## cadmium pyroborate (Cd2B2O5) (P-1)
r²SCAN results
electronic contribution to the dielectric constant: 3.23
lowest Γ-point optical vibrational wavenumber: 61 cm⁻¹
top of the phonon spectrum at Γ with the LO–TO correction applied: 1492 cm⁻¹

## KMgPO4 (Pna21)
r²SCAN results
electronic contribution to the dielectric constant: 2.32

## ZnNaP (P4/nmm)
r²SCAN results
electronic contribution to the dielectric constant: 7.83

## KSb2(PO4)(SO4)2 (P-1)
r²SCAN results
electronic contribution to the dielectric constant: 3.02
wavenumber of the softest optical phonon: 40 cm⁻¹
top of the phonon spectrum at Γ with the LO–TO correction applied: 1285 cm⁻¹
1/ε∞ − 1/ε_0: 0.261

## YKTe2 (R-3m)
r²SCAN results
electronic contribution to the dielectric constant: 5.90

## β-zinc diphosphate (C2/m)
HSE06 results
electronic contribution to the dielectric constant: 2.92
lowest Γ-point optical vibrational wavenumber: 65 cm⁻¹
top of the phonon spectrum at Γ with the LO–TO correction applied: 1237 cm⁻¹

## Zn4B6O13 (I-43m)
r²SCAN results
electronic contribution to the dielectric constant: 3.11

## BeCuF4 (Pnma)
PBEsol+U results
electronic contribution to the dielectric constant: 2.29
wavenumber of the softest optical phonon: -58 cm⁻¹
top of the phonon spectrum at Γ with the LO–TO correction applied: 917 cm⁻¹